Computed values

Ag4 F7 K1 (#8) was studied in DFT-HSE06, where its calculated lowest direct bandgap equals 2.09 eV. Within DFT-HSE06, Na2 Sn1 Te4 U1 (#10) is found to have a calculated lowest direct bandgap of 0.87 eV. Within r²SCAN+U, B1 Fe1 H2 O6 P1 (#154) is found to have a calculated lowest direct bandgap of 3.29 eV. Within DFT-HSE06, CsMg2In2Cl7 (R32) is found to have a calculated lowest direct bandgap of 4.33 eV and a calculated band gap including spin-orbit coupling of 3.98 eV. Cu3 La1 S3 (#162) was studied in DFT-HSE06, where its calculated lowest direct bandgap equals 2.36 eV and its calculated band gap including spin-orbit coupling equals 2.03 eV. Within DFT-r2SCAN, Al1 Mo2 Na1 O8 (#164) is found to have a calculated lowest direct bandgap of 4.35 eV. In the lab, Al1 Mo2 Na1 O8 (monoclinic, C2/c) shows an optical gap of 4.5 eV (ceramic, diffuse reflectance). Cl8 Li3 Ru1 (#21) was studied in DFT-HSE06, where its calculated lowest direct bandgap equals 0.90 eV. La2 Se4 Zn1 (#227) was studied in r²SCAN+rVV10, where its calculated lowest direct bandgap equals 0.64 eV. Ag1 Rb2 Te4 V1 (#70) was studied in r²SCAN+rVV10, where its calculated lowest direct bandgap equals 0.97 eV and its calculated band gap including spin-orbit coupling equals 0.80 eV. Within DFT-HSE06, spinel Cu2GeO4 (#141) is found to have a calculated lowest direct bandgap of 4.03 eV. As3 Li1 Zn4 (#166) was studied in DFT-r2SCAN, where its calculated lowest direct bandgap equals 0.61 eV. Within DFT-HSE06, Bi2 O8 Pd3 (#12) is found to have a calculated lowest direct bandgap of 1.55 eV. Within DFT-HSE06, C13H11BrN2O (P-1) is found to have a calculated lowest direct bandgap of 3.65 eV and a calculated band gap including spin-orbit coupling of 3.53 eV. C11H18O3S2 (#4) was studied in r²SCAN+rVV10, where its calculated lowest direct bandgap equals 4.10 eV. Cl18 K2 Nb6 Y1 (#148) was studied in DFT-HSE06, where its calculated lowest direct bandgap equals 0.90 eV. Cl1 Li6 O5 P1 (#216) was studied in GW (G0W0 from r²SCAN), where its calculated lowest direct bandgap equals 9.01 eV, its QP renormalization factor Z_VBM equals 0.80 and its Z_CBM equals 0.86.